Calculated properties

| Crystal | Case | Theory | Remark | Lowest stable charge [e] |
|---|---|---|---|---|
| zircon (ZrSiO₄) | Au substituting for Zr (Au_{Zr}) | HSE | - | -3 |
| orthorhombic germanium(II) selenide | Sc substituting for Ge (Sc_{Ge}) | HSE | a charge may not be stable; this method missed its lab check | -1 |